Calculated properties

Within MACE-MPA-0 (machine-learned potential), HfTiGe2Si2 [C2] is found to have a formation energy per atom of -0.4 eV per atom.

Ca2BiNbO6 [Pmm2] was studied in DFT (PBE) (remark: doubtful: it includes the strain energy of another functional's geometry), where its formation energy per atom equals -2.4 eV per atom.

HfSiSe4 [P-4m2] was studied in SevenNet-0 (machine-learned potential), where its formation energy per atom equals -0.5 eV per atom.

Within SevenNet-l3i5 (machine-learned potential), InGa2As3 [Cmc21] is found to have a formation energy per atom of -0.3 eV per atom.

WTiSe2Te2 [P-6m2] was studied in DFT (PBEsol) (remark: doubtful: it includes the strain energy of another functional's geometry), where its formation energy per atom equals -0.6 eV per atom.

Within r2SCAN meta-GGA, Au5Ga [R32] (remark: doubtful: it includes the strain energy of another functional's geometry) is found to have a formation energy per atom of 0.0 eV per atom.

SrNb3C6 [R3m] was studied in DFT (PBE), where its formation energy per atom equals 0.1 eV per atom.

BiSb3Se2Te4 [Pm] was studied in DFT (PBE) (remark: doubtful: it includes the strain energy of another functional's geometry), where its formation energy per atom equals -0.2 eV per atom.

ordered Ge0.5Sn0.5O [P4mm] was studied in r²SCAN+rVV10, where its formation energy per atom equals -1.3 eV per atom.

Within DFT (PBEsol), AuCo3In4 [P3m1] is found to have a formation energy per atom of 0.3 eV per atom.

Within rSCAN, ordered PtGe0.375Si0.625 [Pm] (remark: doubtful: it includes the strain energy of another functional's geometry) is found to have a formation energy per atom of -0.6 eV per atom.

In5ScN6 [P31m] was studied in r2SCAN meta-GGA, where its formation energy per atom equals -0.4 eV per atom.

In3Al2PSb4 [R3m] was studied in BLYP (remark: doubtful: it includes the strain energy of another functional's geometry), where its formation energy per atom equals -0.2 eV per atom.

Zr5C2As3 [R-3m] was studied in DFT (PBEsol), where its formation energy per atom equals -1.0 eV per atom.

MgSn3 [Cmmm] was studied in revTPSS (remark: doubtful: it includes the strain energy of another functional's geometry), where its formation energy per atom equals -0.1 eV per atom.

Within optB88-vdW, ordered W0.5Mo0.5Te2 [P21/m] (remark: doubtful: it includes the strain energy of another functional's geometry) is found to have a formation energy per atom of -0.1 eV per atom.

Nb2RuC [P63/mmc] was studied in r²SCAN+rVV10 (remark: doubtful: it includes the strain energy of another functional's geometry), where its formation energy per atom equals -0.4 eV per atom.

Within r2SCAN meta-GGA, CaRuO3 (calcium ruthenium trioxide) [I4/mcm] is found to have a formation energy per atom of -2.1 eV per atom.

Within PET-OMat-S (machine-learned potential), MnCoPtNi [Pmmm] is found to have a formation energy per atom of -0.2 eV per atom.

CrVS4 [P-6m2] was studied in DFT-LDA (remark: doubtful: it includes the strain energy of another functional's geometry), where its formation energy per atom equals -1.0 eV per atom.

Pb2NbSnO6 [Pmm2] was studied in DFT (PBEsol), where its formation energy per atom equals -1.8 eV per atom.

Within SevenNet-l3i5 (machine-learned potential), SrZrNi4P4 [C2/m] is found to have a formation energy per atom of -0.8 eV per atom.

Sc3InO6 [Pc] was studied in RPBE (remark: doubtful: it includes the strain energy of another functional's geometry), where its formation energy per atom equals -2.8 eV per atom.

ordered Sn0.5Si0.5O2 [C2] was studied in LAK (remark: doubtful: it includes the strain energy of another functional's geometry), where its formation energy per atom equals -2.3 eV per atom.